DFT results

| compound | symmetry | case | method | mean density of states in a window of roughly ±0.2 eV centred on EF [states/eV per atom] |
|---|---|---|---|---|
| rhombohedral BaRh2In(11-20) | R-3m | 11.5 Å film | HISS | 0.351 |